Simulation summary

With r2SCAN, we obtain for Ni₂Sr₃P₃ [#63] a number of electrons in occupied 3d states per Ni atom of 9.0, a mean energy of the filled nickel 3d states measured from the Fermi level of -1.50 eV, a number of electrons in occupied 3p states per P atom of 4.3 and a mean energy of the filled phosphorus 3p states measured from the Fermi level of -3.08 eV.